Crystal & Space group & Case & Method & Remark & Mean distance from H to 2 W neighbours (for the defect's H) [Å] \\
\hline
2H-WSe2 & P63/mmc & vacancy of W next to interstitial H, 2H polytype, at the measured lattice, charge -1, C2v symmetry & DFT-PBEsol & the ground state's spin is unsure; may depend on the cell's size and k-points & 1.872 \\